DFT results

We ran PET-OMat-S (machine-learned potential) on ordered Sn$_{0.5}$Si$_{0.5}$Se$_{2}$ [No. 82] and found that its arithmetic mean of the Voigt and Reuss shear moduli is 8.25 GPa, its aggregate Young's modulus Y (VRH) is 20.09 GPa, its elastic constant C$_{11}$ is 23.40 GPa, its elastic constant C$_{12}$ is -1.11 GPa, its elastic constant C$_{13}$ is 11.80 GPa and its elastic constant C$_{33}$ is 21.67 GPa.

When OsBi$_{2}$ [No. 58] is calculated with SevenNet-l3i5 (machine-learned potential), the arithmetic mean of the Voigt and Reuss shear moduli is 24.25 GPa, the aggregate Young's modulus Y (VRH) is 67.34 GPa, the Poisson's ratio ν$_{H}$ in the Hill approximation is 0.389, the longitudinal sound speed in the polycrystalline material is 3.108 km s⁻¹, the transverse acoustic velocity v$_{T}$ in polycrystalline form is 1.326 km s⁻¹ and the Debye temperature derived from elastic moduli is 153.8 K.

We ran PBEsol on Cd$_{3}$Zn$_{2}$S$_{4}$Te [No. 44] and found that its arithmetic mean of the Voigt and Reuss shear moduli is 21.20 GPa, its aggregate Young's modulus Y (VRH) is 56.85 GPa, its ω$_{max}$(Γ) of the simulation cell is 313.8 1/cm, its Poisson's ratio ν$_{H}$ in the Hill approximation is 0.341, its longitudinal sound speed in the polycrystalline material is 4.167 km s⁻¹ and its transverse acoustic velocity v$_{T}$ in polycrystalline form is 2.048 km s⁻¹.

We ran SevenNet-0 (machine-learned potential) on TaWCN [P-6m2] and found that its arithmetic mean of the Voigt and Reuss shear moduli is 97.54 GPa, its aggregate Young's modulus Y (VRH) is 266.4 GPa, its elastic constant C$_{11}$ is 486.0 GPa, its elastic constant C$_{12}$ is 277.6 GPa, its elastic constant C$_{13}$ is 203.4 GPa and its elastic constant C$_{33}$ is 633.1 GPa.

We ran PET-OMat-S+D3(BJ) (machine-learned potential) on KTaSe$_{2}$ [No. 187] and found that its arithmetic mean of the Voigt and Reuss shear moduli is 45.76 GPa, its aggregate Young's modulus Y (VRH) is 113.1 GPa, its elastic constant C$_{11}$ is 139.8 GPa, its elastic constant C$_{12}$ is 48.63 GPa, its elastic constant C$_{13}$ is 33.87 GPa and its elastic constant C$_{33}$ is 132.6 GPa.

When Hf$_{3}$TaC$_{4}$ [No. 65] is calculated with MACE-MPA-0 (machine-learned potential), the arithmetic mean of the Voigt and Reuss shear moduli is 224.5 GPa, the aggregate Young's modulus Y (VRH) is 543.5 GPa, the Poisson's ratio ν$_{H}$ in the Hill approximation is 0.210, the longitudinal sound speed in the polycrystalline material is 6.839 km s⁻¹, the transverse acoustic velocity v$_{T}$ in polycrystalline form is 4.141 km s⁻¹ and the Debye temperature derived from elastic moduli is 593.2 K.

We ran SevenNet-l3i5 (machine-learned potential) on Sc$_{2}$Fe$_{3}$Ir [No. 166] and found that its arithmetic mean of the Voigt and Reuss shear moduli is 55.38 GPa, its aggregate Young's modulus Y (VRH) is 146.0 GPa, its elastic constant C$_{11}$ is 221.3 GPa, its elastic constant C$_{12}$ is 109.4 GPa, its elastic constant C$_{13}$ is 85.00 GPa and its elastic constant C$_{33}$ is 205.9 GPa.

We ran MACE-MPA-0 (machine-learned potential) on ZrNi$_{4}$Cu [No. 216] and found that its arithmetic mean of the Voigt and Reuss shear moduli is 81.94 GPa, its aggregate Young's modulus Y (VRH) is 213.7 GPa, its elastic constant C$_{11}$ is 272.0 GPa, its elastic constant C$_{12}$ is 136.7 GPa, its elastic constant C$_{44}$ is 93.09 GPa and its Poisson's ratio ν$_{H}$ in the Hill approximation is 0.304.

When Cu$_{3}$AsSe$_{4}$ [No. 215] is calculated with PET-OMat-S (machine-learned potential), the arithmetic mean of the Voigt and Reuss shear moduli is 16.68 GPa, the aggregate Young's modulus Y (VRH) is 46.06 GPa, the elastic constant C$_{11}$ is 79.79 GPa, the elastic constant C$_{12}$ is 56.31 GPa, the elastic constant C$_{44}$ is 21.12 GPa and the Poisson's ratio ν$_{H}$ in the Hill approximation is 0.380. When Cu3AsSe4 (I-42m) is measured, the shear modulus is 25.2 GPa (298 K, ultrasound) and the Young's modulus is 70 GPa (298 K).

When Al$_{4}$NP$_{2}$As [No. 8] is calculated with GFN1-xTB (tight binding), the arithmetic mean of the Voigt and Reuss shear moduli is 35.44 GPa, the aggregate Young's modulus Y (VRH) is 91.35 GPa, the Poisson's ratio ν$_{H}$ in the Hill approximation is 0.289, the calculated Vickers hardness (empirical relation) is 5.352 GPa, the longitudinal sound speed in the polycrystalline material is 6.492 km s⁻¹ and the transverse acoustic velocity v$_{T}$ in polycrystalline form is 3.538 km s⁻¹.

We ran PBEsol on Sr2Ga2Al2TeS7 [Cm] and found that its arithmetic mean of the Voigt and Reuss shear moduli is 20.59 GPa, its aggregate Young's modulus Y (VRH) is 51.86 GPa, its ω$_{max}$(Γ) of the simulation cell is 457.4 1/cm, its SrGaAlTe$_{4}$–SrGaAlS$_{4}$ mixing energy (P4/nbm endmembers as reference) is 20.17 meV atom⁻¹, its Poisson's ratio ν$_{H}$ in the Hill approximation is 0.259 and its longitudinal sound speed in the polycrystalline material is 4.211 km s⁻¹.

We ran PET-MAD-S 1.6 (machine-learned potential) on NaRhS$_{2}$ [No. 166] and found that its arithmetic mean of the Voigt and Reuss shear moduli is 39.36 GPa, its aggregate Young's modulus Y (VRH) is 99.93 GPa, its elastic constant C$_{11}$ is 158.0 GPa, its elastic constant C$_{12}$ is 50.93 GPa, its elastic constant C$_{13}$ is 43.82 GPa and its elastic constant C$_{33}$ is 86.68 GPa.